DFT results

SCAN gives Ge3SiC2 in P1 (at 5 GPa) an electronic density of states near the Fermi level (within about 0.2 eV) of 0.062 states/eV per atom. r2SCAN+rVV10 gives Sn3Pb3Se2Te4 in Cm (remark: doubtful) a harmonic average of the effective mass of holes over crystal directions of 0.074 m_0. OFR2 gives AuPd3Fe2 in P4/mmm, tetragonal (ferromagnetic order) an electronic density of states near the Fermi level (within about 0.4 eV) of 0.693 states/eV per atom, a spin polarisation of the electronic states near the Fermi level of -55.85 % and a maximum local spin moment of 3.040 μ_B. In experiments on Ti (P63/mmc), the bulk modulus is 105.1 GPa (isothermal). DFT-r2SCAN gives Ti in Pm-3n a K0 of 100 GPa. MS2 gives VCoO4 in Cmmm, orthorhombic (+2% biaxial strain parallel to (100), zero out-of-plane strain) an electronic density of states near the Fermi level (within about 0.2 eV) of 0.265 states/eV per atom. TASK gives arsenic(V) chloride in C2/m, monoclinic (at a pressure of 1 GPa) a calculated energy gap of 1.9 eV. TPSS gives Sr2BiSbO4BrCl in Pm (at 4 GPa) an electron band mass of 0.76 m_0. r2SCAN+rVV10 predicts that Ge4SSe3 in Pm, monoclinic (+2% uniaxial deformation along [010], cell otherwise fixed) has a mean NN distance of 2.511 Å, a d_min(Se–first shell) of 2.553 Å and a distance from Se to its farthest first-shell neighbor of 2.571 Å.